DFT results

transition-state theory on rev-vdW-DF2//r2SCAN+rVV10 gives the etch step (*Si)(*SiH)2SiBr + HF(g) → (*Si)(*SiH)SiBrF + *SiH2 (HF breaking the Si-Si chain bond) on Si(110), with one H on each top Si atom (1.25 nm² cell) (remark: r2SCAN+rVV10 missed its lab check on barriers) a log10 of the rate of crossing the barrier in s⁻¹ (from the gas at 1 Torr, per free site, 25 °C) of -27.8, a log10 of the rate of crossing the barrier in s⁻¹ (from the gas at 1 Torr, per free site, 250 °C) of -14.6, a log10 of the rate of crossing the barrier in s⁻¹ (from the gas at 1 Torr, per free site, 600 °C) of -7.5, a log10 of the rate constant of crossing the barrier in s⁻¹ (from the adsorbed state, 25 °C) of -22.1 and a log10 of the rate constant of crossing the barrier in s⁻¹ (from the adsorbed state, 250 °C) of -7.6.
transition-state theory on r2SCAN+rVV10 gives the reaction O-AlCl2* + H2O → O-AlCl(OH)* + HCl (co-reactant's ligand exchange; following O-H* + AlCl3 → O-AlCl2* + HCl; the grafted Al is bonded to one O and one OH of the surface) on silanol-terminated SiO₂(101) in the α-cristobalite structure, αOH = 4.9 OH/nm² (single silanols only) (1.63 nm² supercell) (remark: this method missed its lab check on barriers; a higher saddle may lie on the way; the products lie above the transition state) a log10 of the rate of crossing the barrier in s⁻¹ (from the gas at 1 Torr, per free site, 200 °C) of 0.2, a log10 of the rate of crossing the barrier in s⁻¹ (from the gas at 1 Torr, per free site, 300 °C) of 0.5, a log10 of the rate of crossing the barrier in s⁻¹ (from the gas at 1 Torr, per free site, 400 °C) of 0.7, a log10 of the rate constant of crossing the barrier in s⁻¹ (from the adsorbed state, 100 °C) of -2.5, a log10 of the rate constant of crossing the barrier in s⁻¹ (from the adsorbed state, 200 °C) of 0.7 and a log10 of the rate constant of crossing the barrier in s⁻¹ (from the adsorbed state, 300 °C) of 2.7.
transition-state theory on r2SCAN+rVV10 gives the reaction SiH3CH3(g) → SiH2CH3* + H* (dissociative adsorption; SiH2CH3 goes to the Ge atom and H to the Si atom) at two neighbouring rebonded atoms at a step's foot (bare Si and bare Ge) on otherwise H-covered Si(001)-2×1 with rebonded SB steps (4.73 nm² cell) (remark: this method missed its lab check on barriers) a log10 of the rate of crossing the barrier in s⁻¹ (from the gas at 1 Torr, per free site, 400 °C) of 4.1, a log10 of the rate of crossing the barrier in s⁻¹ (from the gas at 1 Torr, per free site, 600 °C) of 3.7, a log10 of the rate of crossing the barrier in s⁻¹ (from the gas at 1 Torr, per free site, 800 °C) of 3.4, a log10 of the rate of crossing the barrier in s⁻¹ (from the gas at 1 Torr, per free site, 1000 °C) of 3.3, a log10 of the rate constant of crossing the barrier in s⁻¹ (from the adsorbed state, 400 °C) of 10.9 and a log10 of the rate constant of crossing the barrier in s⁻¹ (from the adsorbed state, 600 °C) of 11.2.
transition-state theory on r2SCAN+rVV10 predicts that the ligand transfer O* + SO2Cl2 → O-SO2Cl* + Cl*, which hands Cl to a top Al atom (originally bonded to 3 O) on clean surface of amorphous Al₂O₃ (1.11 nm² supercell) (remark: not checked against measurements; a higher saddle may lie on the way; one patch of a glass that a learned potential made) has a log10 of the rate of crossing the barrier in s⁻¹ (from the gas at 1 Torr, per free site, 150 °C) of 2.9, a log10 of the rate of crossing the barrier in s⁻¹ (from the gas at 1 Torr, per free site, 250 °C) of 2.5, a log10 of the rate of crossing the barrier in s⁻¹ (from the gas at 1 Torr, per free site, 350 °C) of 2.2, a log10 of the rate constant of crossing the barrier in s⁻¹ (from the adsorbed state, 150 °C) of 5.6, a log10 of the rate constant of crossing the barrier in s⁻¹ (from the adsorbed state, 250 °C) of 7.2 and a log10 of the rate constant of crossing the barrier in s⁻¹ (from the adsorbed state, 350 °C) of 8.3.
transition-state theory on r2SCAN+rVV10 predicts that the reaction Ge2H6(g) → GeH3* + GeH3* (dissociative adsorption) at the two atoms of one dimer (bare Ge and bare Ge) on otherwise H-covered Ge(001)-2×1 (2.56 nm² cell) (remark: this method missed its lab check on barriers) has a log10 of the rate of crossing the barrier in s⁻¹ (from the gas at 1 Torr, per free site, 300 °C) of -1.8, a log10 of the rate of crossing the barrier in s⁻¹ (from the gas at 1 Torr, per free site, 400 °C) of -1.2, a log10 of the rate of crossing the barrier in s⁻¹ (from the gas at 1 Torr, per free site, 500 °C) of -0.8, a log10 of the rate constant of crossing the barrier in s⁻¹ (from the adsorbed state, 300 °C) of 5.0, a log10 of the rate constant of crossing the barrier in s⁻¹ (from the adsorbed state, 400 °C) of 6.1 and a log10 of the rate constant of crossing the barrier in s⁻¹ (from the adsorbed state, 500 °C) of 6.9.
transition-state theory on ωB97M-V//r2SCAN+rVV10 with a CCSD(T) cluster correction predicts that the reaction CH4(g) + H* → CH3* + H2(g) (exchange with a surface group; the two bonds swap partners) at a surface Si atom at a step's edge on H-saturated 4H-SiC(0001̄) with single-bilayer steps (2.62 nm² supercell) (remark: not checked against measurements) has a log10 of the rate of crossing the barrier in s⁻¹ (from the gas at 1 Torr, per free site, 1100 °C) of -9.6, a log10 of the rate of crossing the barrier in s⁻¹ (from the gas at 1 Torr, per free site, 1350 °C) of -7.5 and a log10 of the rate of crossing the barrier in s⁻¹ (from the gas at 1 Torr, per free site, 1600 °C) of -5.8.
transition-state theory on HSE06-D3(BJ)//r2SCAN+rVV10 predicts that the etch step *Al + *NH2 + HF(g) → *Al-F + NH3(g) (HF turning NH2 into NH3) on NH₂- and H-covered (101̄0) face of AlN (one NH₂ on each topmost aluminum, one H on each topmost nitrogen) (cell area 0.93 nm²) (remark: not checked against measurements; a higher saddle may lie on the way; the saddle covers only a later part of the step) has a log10 of the rate of crossing the barrier in s⁻¹ (from the gas at 1 Torr, per free site, 250 °C) of 5.0, a log10 of the rate of crossing the barrier in s⁻¹ (from the gas at 1 Torr, per free site, 600 °C) of 3.8, a log10 of the rate constant of crossing the barrier in s⁻¹ (from the start of the path, 25 °C) of 1.8, a log10 of the rate constant of crossing the barrier in s⁻¹ (from the start of the path, 250 °C) of 6.5 and a log10 of the rate constant of crossing the barrier in s⁻¹ (from the start of the path, 600 °C) of 9.0.
transition-state theory on rev-vdW-DF2//r2SCAN+rVV10 predicts that the etch step (*N)2SiF2 + H2O(g) → (*N)SiF2(OH) + *NH (H2O breaking the Si-N back bond; once the site has reacted with 1 HF) on amorphous Si3N4 with 4.3 F and 4.3 NH per nm² (at a site where one Si atom starts bonded to F at 1.58, F at 1.58, N at 1.73, N at 1.74 Å, 1.16 nm² cell) (remark: r2SCAN+rVV10 missed its lab check on barriers; its edge-sharing tetrahedra may be unusually reactive; one patch of a glass that a learned potential made; one site of one small amorphous model; the surface is metastable, as it has a lower form) has a log10 of the rate of crossing the barrier in s⁻¹ (from the gas at 1 Torr, per free site, 25 °C) of -13.2, a log10 of the rate of crossing the barrier in s⁻¹ (from the gas at 1 Torr, per free site, 250 °C) of -6.7, a log10 of the rate of crossing the barrier in s⁻¹ (from the gas at 1 Torr, per free site, 600 °C) of -3.1, a log10 of the rate constant of crossing the barrier in s⁻¹ (from the adsorbed state, 25 °C) of -10.6, a log10 of the rate constant of crossing the barrier in s⁻¹ (from the adsorbed state, 250 °C) of -1.2 and a log10 of the rate constant of crossing the barrier in s⁻¹ (from the adsorbed state, 600 °C) of 3.8.